compound & symmetry & functional & formation energy [eV per atom] & experiment \\
\hline
ZnIn$_2$S$_4$ (zinc indium sulfide) & P-3m1, trigonal & r2SCAN+rVV10 & -0.73 & - \\
BeThO$_3$ & R3m, rhombohedral & r²SCAN & -3.31 & - \\
Ba$_2$PdTeO$_6$ & Fm-3m, cubic & r²SCAN & -1.91 & - \\
half-Heusler TiCoSb & F-43m & r²SCAN & -0.66 & - \\
Ti$_2$WB$_6$ & P6/mmm, hexagonal & r²SCAN & -0.82 & - \\
Ag$_2$PS$_3$ (silver hexathiohypodiphosphate) & P312, trigonal & r2SCAN+D4 & -0.23 & - \\
Lu$_4$Rh$_7$As$_6$ & Im-3m, cubic & r²SCAN & -1.06 & - \\
Cu$_2$CdCl$_4$ & P-42m, tetragonal & HSE06 & -0.89 & - \\
La$_2$TiO$_4$S & P4/nmm, tetragonal & r2SCANh & -3.44 & - \\
LiAgMgS2 & P2/m & GGA-PBE & -0.93 & - \\
CrMnAs & P4/nmm & GGA-PBE & -0.10 & - \\
SbAsTeS & P2$_1$/m, monoclinic & vdW-DF-cx & -0.10 & - \\
ordered Hg$_{0.5}$Cd$_{0.25}$Zn$_{0.25}$Se & I-42m, tetragonal & r2SCAN+rVV10 & -0.50 & - \\
Li5TiP3 & Imm2 & r²SCAN & -0.90 & - \\
CuBr (copper(I) bromide) & I4/m, tetragonal & rev-vdW-DF2 & -0.16 & CuBr (F-43m): formation enthalpy -104.6 kJ/mol (298 K) \\
NaFe$_3$H$_6$ & C2/m, monoclinic & r²SCAN & -0.01 & - \\
AgBa2SbO6 & I4/m & r2SCAN+rVV10 & -1.98 & - \\
LiBeCl$_3$ & Cmc2$_1$, orthorhombic & GGA-PBE & -1.61 & - \\
Cd$_2$P$_3$I & C2/c, monoclinic & r2SCAN+D4 & -0.33 & - \\
LaB$_2$C$_2$ & P4/mbm, tetragonal & r²SCAN & -0.53 & - \\
CsRbO & F-43m & r²SCAN & -1.04 & - \\
Ba$_3$LaBi$_3$ & R3c, rhombohedral & r²SCAN & -1.25 & - \\
CaIrIn4 & Pmma & r²SCAN & -0.47 & - \\
Ni$_2$FeO$_6$ & P-31m, trigonal & r2SCAN+U & -0.81 & - \\